Calculated properties

InGaZnO4 (indium gallium zinc oxide) (P2/m), Al–vacancy complex (Al_Zn–Va_Ga), ordered arrangement of the alloy atoms
functional: PBE0
remark: Al_Zn–v_Ga(-2) can rearrange into a lower defect; Al_Zn–v_Ga can rearrange into a lower defect; v_Ga can rearrange into a lower defect
binding energy (positive if they attract) (Al_Zn(+1) + v_Ga(-3) → Al_Zn–v_Ga(-2)): 1.41 eV

HoAu3Al7(0001) surface (R-3c), half a layer of Ho termination above 3 Al
functional: r²SCAN
surface energy: 1.63 J/m2

α-magnesium pyrovanadate, substitutional Al on the Mg site, 4e site at (0.15, 0.12, 0.46), most favorable growth conditions for the defect
functional: r²SCAN with HSE06 band edges
remark: further charges may be stable
formation energy with Fermi level in mid gap: -0.41 eV

ordered Hf0.5Zr0.5O2 (Pc), Ga–Si complex (Ga_Hf–Si_Hf), ordered arrangement of the alloy atoms
functional: HSE
remark: the host may rearrange around Ga_Hf–Si_Hf(+2); the host may rearrange around Ga_Hf(+1)
binding energy (positive if they attract) (Ga_Hf(+1) + Si_Hf(+1) → Ga_Hf–Si_Hf(+2)): 0.42 eV

Li3NbO4 (P2/c), interstitial Li
functional: DD-RSH-CAM
remark: further charges may be stable
transition level above valence band (+1/0): 5.60 eV
transition level below conduction band (+1/0): 1.44 eV

LaAgOS (P4/nmm), (101) surface, ending in S over AgO
functional: r²SCAN
surface energy: 0.87 J/m2

RaSb2F12 (C2)
functional: r²SCAN+rVV10
formation energy: -2.90 eV/atom

KSb2Se4(1 0 -1) surface (P-1), K termination above Se
functional: r²SCAN+rVV10
outer atoms move out from slab middle (K): -0.28 Å

ErPdTl(11-21) surface (P-62m), half a layer of Pd termination above Tl
functional: r²SCAN
work function: 3.95 eV

Ca8AsP3I4 (R-3m), vacant I site, Wyckoff 9d, x = 0.5, y = 0, z = 0.5
functional: r²SCAN+rVV10 with HSE06 band edges
zero phonon line (hole capture at charge 0): 1.32 eV
relaxation energy (hole capture at charge 0): 0.38 eV
mean phonon energy (hole capture at charge 0): 25 meV
lower bound on the Huang Rhys factor (hole capture at charge 0): 15.3
classical barrier to nonradiative capture (hole capture at charge 0): 0.58 eV
emission peak if radiative (hole capture at charge 0): 0.94 eV

C49 zirconium disilicide(0 0 1) surface, ZrSi2 termination above ZrSi2
functional: r²SCAN
work function: 4.38 eV
lab value: ZrSi2 (Cmcm): work function = 3.95 eV

Ba2Y0.75Tm0.25RuO6 (Fm-3m), random substitutional alloy
functional: HSE
remark: 4f levels left out
calculated band gap: 2.19 eV

AlTi4N3(10-10) surface (P6_3/mmc), half a layer of Ti4N2 termination above AlTi2N2
functional: r²SCAN
outer atoms move out from slab middle (Ti): -0.34 Å
outer atoms move out from slab middle (N): -0.18 Å

LiWSbO6(0 1 0) surface (Pbcn), 2 O termination above Li
functional: r²SCAN
outer atoms move out from slab middle (O): 0.00 Å

6H-perovskite Ba3MgSb2O9, Sb-on-Mg antisite defect
functional: r²SCAN with HSE06 band edges
remark: further charges may be stable
zero phonon line (hole capture at charge +1): 2.54 eV
relaxation energy (hole capture at charge +1): 0.97 eV
mean phonon energy (hole capture at charge +1): 75 meV
lower bound on the Huang Rhys factor (hole capture at charge +1): 12.9
classical barrier to nonradiative capture (hole capture at charge +1): 0.64 eV
emission peak if radiative (hole capture at charge +1): 1.58 eV

orthorhombic dichromium boride, neutral vacant B site, B-rich
functional: r²SCAN
unrelaxed formation energy: 2.78 eV
change of net moment: 0.3 μB

C17H17NO4Zn (C2), N vacancy
functional: r²SCAN+rVV10 with HSE06 band edges
zero phonon line (hole capture at charge -1): 3.63 eV
relaxation energy (hole capture at charge -1): 1.55 eV
mean phonon energy (hole capture at charge -1): 53 meV
classical barrier to nonradiative capture (hole capture at charge -1): 0.70 eV
emission peak if radiative (hole capture at charge -1): 2.08 eV
emission width at 300 K (hole capture at charge -1): 0.77 eV

AgPdGaO4(0 0 1) surface (Imma), half a layer of Ag termination above 2 O, from the bulk band edges
functional: r²SCAN
electron affinity: 4.92 eV

RbI (rubidium iodide), Rb vacancy diffusion, rock-salt, q = -1
functional: RPA+ on r²SCAN's orbitals
migration barrier (one hop, over the shortest distance, 5.23 Å): 0.63 eV

HfMoO4(0 1 0) surface (C2/m), O termination above HfMoO2, from the bulk band edges
functional: r²SCAN+U
ionization potential: 6.51 eV

α-Ga4GeO8, substitutional Mg on the Ga site, site multiplicity 4, Wyckoff letter i, coordinates 0.24, 0, 0.64
functional: r²SCAN with HSE06 band edges
remark: further charges may be stable
unpaired electrons (charge 0): 1
unpaired electrons (charge -1): 0.00

ZnTi(BO3)2 (P2_1/c), interstitial H atom
functional: r²SCAN with HSE06 band edges
remark: further charges may be stable
emission width at 300 K (hole capture at charge 0): 0.70 eV

Gd3Bi0.25Sb0.75O3 (C2/m), random alloy
functional: r²SCAN
formation energy: -3.01 eV/atom

CaAl2Si2-type BaCd2As2, substitutional La on the Ba site, in the growth regime where the defect forms most readily
functional: r²SCAN+rVV10 with HSE06 band edges
formation energy with Fermi level in mid gap: -0.09 eV

CrB-type YGe, As in dilute solid solution
functional: r²SCAN
remark: it replaces Ge
heat of solution at saturation: 1.07 eV
change of volume: 0.6 Å³ per solute atom

Ba3Sb2S7 (C2/c), vacant Sb site, crystallographic site 8f, atomic coordinates (0.23, 0.03, 0.99)
functional: r²SCAN+rVV10 with HSE06 band edges
remark: further charges may be stable
transition level above valence band (+2/+1): 0.11 eV
transition level below conduction band (+2/+1): 2.68 eV
transition level above valence band (+1/-1): 1.38 eV
transition level below conduction band (+1/-1): 1.41 eV

Ti4CTe5 (C2/m)
functional: r²SCAN+rVV10
layer spacing in the crystal: 8.48 Å
shortest contact between layers: 3.61 Å

MgZn4S5 (P3m1), (10-10) surface, ending in Zn5S5 over Mg2Zn3S5, from the bulk band edges
functional: r²SCAN
electron affinity: 3.69 eV

Al7BN8 (Cm), substitutional Hf on the Al site, on the 4b lattice site at 0.34, 0.24, 0.17
functional: r²SCAN with HSE06 band edges
unpaired electrons (charge +1): 0.00
unpaired electrons (charge 0): 1
unpaired electrons (charge -1): 0.00

TiNb2O7 (titanium niobate) (Cm), (0 1 0) facet, TiNb2O7 termination above TiNb2O7, from the bulk band edges
functional: r²SCAN
ionization potential: 6.96 eV

4H-SnS2 (P63mc), N on S's site, site 2b at 1/3 2/3 0.38
functional: r²SCAN+rVV10 with HSE06 band edges
transition level above valence band (+3/+1): 0.79 eV
transition level below conduction band (+3/+1): 1.37 eV
transition level above valence band (+1/0): 0.96 eV
transition level below conduction band (+1/0): 1.19 eV
transition level above valence band (0/-1): 1.37 eV
transition level below conduction band (0/-1): 0.78 eV

cubic diindium trioxide, O interstitial
functional: HSE
transition level above valence band (+2/+1): 0.65 eV
transition level below conduction band (+2/+1): 1.95 eV
transition level above valence band (+1/0): 1.03 eV
transition level below conduction band (+1/0): 1.58 eV
transition level above valence band (0/-2): 2.47 eV
transition level below conduction band (0/-2): 0.13 eV